First-principles data

At the r2SCAN+rVV10 level, CuPSe3 (space group C2/m, monoclinic) shows a shear elastic modulus of 14.4 GPa, a Young modulus of 37.0 GPa, a Poisson's ratio of 0.28, a density ρ of 4.91 g/cc, a B of 22.2 GPa and an A_U of 5.8.